Computed values

Compound	Case	Theory	Remark	ΔE_seg from a substitutional site in bulk NiSi (negative = attractive) [eV]
Ni substituting for Si at the (011) twin boundary in MnP-type NiSi	substituting for Si 2.0 Å from the boundary plane, one antisite atom per 0.66 nm²	r2SCAN	not checked against measurements	0.09